First-principles data

crystal & space group & case & theory & remark & result \\
\hline
methyl alcohol adsorbed on a bare (110)-oriented NiAl substrate & - & coverage 1.08 × 10¹⁴ cm⁻², molecular state & r²SCAN+rVV10 & - & shortest bond length between an O atom of the adsorbate and an Al atom of the surface 2.00 Å; largest Δd(C-O) on adsorption 0.030 Å; largest Δd(O-H) on adsorption 0.012 Å; largest Δd(C-H) on adsorption -0.008 Å \\
interstitial H in amorphous In-Ga-Zn oxide (In:Ga:Zn = 2:1:3) & - & charge +1, as a hydroxyl whose O is bonded to Ga at 2.00 Å, Zn at 2.04 Å, In at 2.35 Å, with the next O 1.99 Å from H & r²SCAN & a learned potential made the glass; this method's wavenumbers just missed their lab check & harmonic ν(O-H) 3576 cm-1; O–H bond length 0.974 Å; H Bader charge 0.58 e \\
WSi2 & I4/mmm & C11b structure, under a constant hydrostatic pressure of 4 GPa, in shear on (110) along [1-11], other stresses relaxed, stress and strain counted from the hydrostatic state & RPBE & not checked against measurements & ideal shear strength (first maximum of the true stress) 27.8 GPa; critical engineering shear strain at the stress peak 24.5 % \\
anatase TiO2 with 2 Al for Ti and 1 O vacancy in 16 formula units & - & one quasi-random cell, stress-free, space group P1, the ideal anatase cell's axes a ≤ b & DFT-LDA & not checked against measurements & lattice constant a 3.711 Å; b 3.733 Å; lattice constant c 9.476 Å; formula-unit volume 32.82 Å³; maximum angular distortion of the unit cell from 90° 0.1 ° \\
In-Ga-Zn oxide (amorphous, 5:1:3 metal atomic ratio) & - & Zn atom (bonded to 3 O; to 4 O without the defect; 2.54 Å from the defect) at an O vacancy (charge +2; the missing O was bonded to 1 Ga and 2 Zn; nearest metals Zn at 2.4 Å, Zn at 2.5 Å, Ga at 2.7 Å, In at 2.9 Å and Ga at 3.4 Å) & r²SCAN & not checked against measurements; a learned potential made the glass; without the cell's charged background, about 0.2 eV higher per unit of positive charge; with the core hole its sign may differ & Zn 1s XPS binding energy shift (initial-state approximation) referenced to the mean of all Zn sites in the defect-free film 0.80 eV; initial-state Zn 1s core-level shift (CLS) from the same atom's binding energy in the pristine structure 0.93 eV \\
Al at the Σ13 (510)[001] symmetric tilt grain boundary in fcc Cu & - & most energetically favourable site, 1 impurity atom per 0.98 nm² & r²SCAN & - & smallest Al-Cu spacing around the Al solute 2.59 Å; Bader charge of the aluminum solute 1.30 e; V_Vor(Al solute) 14.8 Å³ \\
amorphous indium-gallium oxide (1:5 In:Ga) & - & O atom (bonded to 3 Ga; 2.41 Å from the defect) at an O vacancy holding one H (charge +1; as H on metal; the missing O was bonded to 3 Ga; nearest metals Ga at 1.8 Å, Ga at 2.2 Å, Ga at 2.3 Å, Ga at 2.8 Å and Ga at 3.4 Å) & r²SCAN & not checked against measurements; a learned potential made the glass; without the cell's charged background, about 0.2 eV higher per unit of positive charge; with the core hole its sign may differ & O 1s XPS binding energy shift (initial-state approximation) referenced to the mean of all O sites in the defect-free film 0.16 eV; initial-state O 1s core-level shift (CLS) from the same atom's binding energy in the pristine structure 0.42 eV \\
TiAlN₂ & I4₁/amd, tetragonal & vacancy-assisted zinc migration, alloy with ordered site occupancy, diffusing atom at a N lattice site, forming a pair with a missing N atom & RPBE on r²SCAN geometries & the same calculation in r2SCAN missed its lab check; diffusion in real samples may be far faster & activation energy of diffusion with equilibrium vacancies, referenced to N₂ 5.33 eV \\
the reaction SiIOCH3* → CH3O* + SiI* on Si-terminated NbSi2(10-12) & - & - & optB88-vdW//rev-vdW-DF2 & the same calculation in rev-vdW-DF2 missed its lab check; the surface itself rearranges; the barrier may be too low, as DFT didn't follow the whole path & transition-state energy relative to the adsorbed reactant 0.12 eV \\
tetragonal (P42/nmc) HfO2 with Mn on 9.38% of the cation sites and compensating vacancies on 4.69% of the O sites & - & stress-free, one quasi-random Hf29Mn3O61 cell & HSE06 on r²SCAN+rVV10 geometries & the same calculation in r2SCAN+rVV10 missed its lab check; the polar phase is strongly distorted; the tetragonal cell is distorted, and is tetragonal only on average & total energy difference with respect to the polar Pca2_1 polymorph -8.9 meV per formula unit \\
neutral B atom interacting with a neutral Hf atom in vacuum & - & lowest of the calculated electronic states & scalar-relativistic r²SCAN & - & HOMO energy at 1.6 Å -4.35 eV; HOMO energy at 1.8 Å -4.21 eV \\
alpha-quartz SiO₂ & P3₂21, trigonal & iridium substituting for silicon, spin state with total moment 2 μB for defect charge +1 and 3 μB for defect charge 0, metastable form of the defect at charge +1 & HSE & - & total mass-weighted distortion ΔQ (+1/0) 3.95 amu^½ Å; maximum atomic displacement between charge states +1 and 0 0.32 Å \\
hydroxylated monoclinic ZrO2(-111), with 4.5 bridging OH per nm² & - & C atom (in C9H24HfN3; bonded to 2 H, N and C; one of 3 alike) of the adsorbed product of the step O-H* + Hf(NEtMe)4 → O-Hf(NEtMe)3* + HNEtMe, coverage 0.75 per nm² & PBEsol ΔSCF on r²SCAN+rVV10 geometries & its lab check passed, but had no case like this; the product may have lower forms & C 1s XPS binding energy referred to the vacuum level of the surface before adsorption and calibrated to a single measured peak 290.14 eV \\
the gas-phase reaction Mo(OiPr)6 + NH3 → Mo(NH2)(OiPr)5 + iPrOH & - & - & transition-state theory on ωB97M-V//PBE0-D3(BJ) & not checked against measurements; the barrier from the reactants' complex may be much higher & log10 of the pseudo-first-order rate coefficient (s⁻¹) at 200 °C under 100 Pa of the co-reactant -9.8; log10 of the pseudo-first-order rate coefficient (s⁻¹) at 300 °C under 100 Pa of the co-reactant -7.9; log10 of the pseudo-first-order rate coefficient (s⁻¹) at 400 °C under 100 Pa of the co-reactant -6.5 \\
an O dangling bond (backed by one Si) with F in place of the O near the interface of SiO2 on Si(001) (model 3) & - & 5.4 Å into the amorphous SiO2 from interface 1 & HISS & one site in one model; not checked against measurements & passivation reaction energy (negative if exothermic) exchanging atoms with F2 molecules and O2 molecules (Fermi level at mid-gap of Si) -3.36 eV \\
neutral P atom interacting with a neutral Ti atom in vacuum & - & lowest electronic state found, classical scattering, repulsive part of the potential, vs. center-of-mass energy & scalar-relativistic LDA & not checked against measurements & momentum transfer cross-section σmt at a collision energy of 100 eV 3.10 Å²; momentum transfer cross-section σmt at a collision energy of 300 eV 1.86 Å²; momentum transfer cross-section σmt at a collision energy of 1000 eV 0.843 Å²; momentum transfer cross-section σmt at a collision energy of 3000 eV 0.374 Å² \\
amorphous phase of HfSiO₄ & - & reaction Hf-O + H2 → Hf-H + H-O of one molecule with one Hf-O bond, one typical site: 2.24 Å bond, attacked Hf with 6 O neighbors, leaving O with 1 Si and 2 Hf neighbors, angles to the bond 104° and 127° & r²SCAN+rVV10 & this method missed its lab check on reaction energies; a learned potential made the glass; other bonds change too; the search is unsure in glasses with a metal; the attacked bond doesn't fully break & ΔE_rxn (vs. free molecule + empty glass, negative = favourable) 1.42 eV \\
polar orthorhombic (Pca21) HfO2 with Ce on 6.25% of the cation sites & - & (001) film at +2% biaxial strain, one quasi-random Hf30Ce2O64 cell, single domain, axis 1 the long one and 3 along the polarization as counted from fluorite & DFT-LDA & not checked against measurements & C11 319 GPa; C22 385 GPa; C33 356 GPa; C23 122 GPa; C13 101 GPa; C12 112 GPa \\
MeCHO adsorbed on Ru(0001), with a full layer of H in fcc hollows & - & coverage 0.99 × 10¹⁴ cm⁻², molecular state & r²SCAN+rVV10 & not checked against measurements; at best metastable, as a reacted form is lower in r2SCAN+rVV10 & adsorption energy (negative if bound) -0.31 eV \\
zinc blende BN & - & cobalt substituting for boron, q = -1, 3 unpaired spins & r²SCAN & - & separation between the cobalt atom and each of its 4 nearest nitrogen atoms 1.81 Å; Co–N stretching force constant for the 4 nearest N neighbors 19.3 eV/Å² \\
InGaZnO₄ (amorphous) & - & Ga atom (neighbours O at 1.87, 1.88, 2.02, 2.03 and 2.09 Å; nearest metal In at 3.03 Å; 2.71 Å from the defect) at interstitial H (charge +1; as a hydroxyl; nearest metals In at 2.5 Å, In at 2.7 Å, In at 2.7 Å, Ga at 2.7 Å and Ga at 2.8 Å) & LAK ΔSCF on r²SCAN geometries & not checked against measurements; a learned potential made the glass; without the cell's charged background, about 0.2 eV higher per unit of positive charge & Ga 2p binding energy relative to the average for gallium in the defect-free film 0.52 eV \\
Ca2SnGe2 & P4/mbm & r2SCAN structure & r²SCAN with spin–orbit coupling & - & average Fermi velocity 6.66 ×10⁵ m/s \\
Si₀.₅Ge₀.₅(100) with coadsorbed OH (on every dimer Si) and H (on every dimer Ge) in an alternating-side pattern along the row & - & etch step (*Ge)(*GeH)(*Si)Si(OH) + H2O(g) + H2O(g) → (*GeH)(*Si)Si(OH)2 + *GeH + H2O(g) (H2O breaking the Si-Ge back bond, with a second H2O as the proton's relay), target Si bound before the step to O at 1.66 Å, another Si at 2.36 Å and two Ge neighbours at 2.39 and 2.47 Å, 2.39 Å bond severed, in-plane cell area 1.22 nm² & HSE06-D3(BJ)//r²SCAN+rVV10 & its k-points omit Γ, so the gap may be too wide; one random arrangement of the alloy & calculated pre-reaction bandgap of the thin slab with surface states 1.89 eV; highest occupied level of the slab relative to the vacuum level before reaction -5.00 eV; E_LUMO − E_vac of the slab before reaction -3.11 eV; calculated gap between the highest occupied and lowest unoccupied levels of the thin slab at the TS, including surface states 1.76 eV; calculated thin-slab band gap including surface states after the reaction step and removal of any gaseous product 2.01 eV; highest occupied energy level of the slab relative to vacuum after the reaction step and removal of any gaseous product -5.01 eV \\
otherwise H-covered Ge(001)-2×1 & - & reaction Ga(CH3)2* + H* → GaCH3* + CH4(g) (elimination from an adsorbed fragment; the group's CH3 leaves with the other site's H) at neighbouring atoms of two dimers in one row (Ge-Ga(CH3)2 and Ge-H), 2.56 nm² cell & ωB97M-V//r²SCAN+rVV10 & not checked against measurements & reaction barrier 2.00 eV; Ea,rev (from adsorbed products) 1.63 eV \\